DFT results

With MACE-MPA-0 (machine-learned potential), we obtain for the (010) facet of Nb8Fe (Fmmm, No. 69) (14.5-Å-thick slab) a surface energy per unit area of 2.2 J/m².